Computed values

r2SCAN+rVV10 run on YAgSnSe3 (P3m1) finished: bulk modulus B0 = 55 GPa
r²SCAN run on Y2Au3Al5 (Cmc21, orthorhombic) finished: magnetic moment per atom = 0.0 μB per atom
r²SCAN run on (001) magnesium dimolybdate surface (P21, monoclinic) finished: valence band maximum below the vacuum level = 8.8 eV
r²SCAN run on SrNi9 (P-3, trigonal) (remark: the magnetic order is undecided) finished: maximum magnetic moment on an individual atom = 0.80 Bohr magnetons, magnetization = 0.00 T, modulus of the electron spin polarization P(EF) = 0.00 %, energy change from FM to the most stable non-FM ordering = -1 meV per magnetic atom
HSE06 run on actinium mononitride (Fm-3m, cubic) finished: theoretical band gap = 0.5 eV
r²SCAN run on CuAg2Zn3 (P-3m1, trigonal) finished: V/N = 15 Å^3/atom
vdW-DF-cx run on Ta3WS8 (Imm2, orthorhombic) finished: magnetic moment per atom = 0.0 μB per atom
r2SCAN+rVV10 run on GeSbSe (C2/m, monoclinic) finished: magnetic moment per atom = 0.0 μB per atom